Simulation summary

| Crystal | Space group | Theory | Mean atomic volume [Å³ per atom] |
|---|---|---|---|
| AlCoFeGe | F-43m | DFT (r2SCAN) | 11.5 |
| 312 MAX phase SnHf₃C₂ | - | DFT (r2SCAN) | 15.7 |
| CdBa₂SeO₆ | Fm-3m | hybrid DFT (HSE06) | 13.6 |
| Cu₆Cs | P-3m1 | r2SCAN+rVV10 | 23.7 |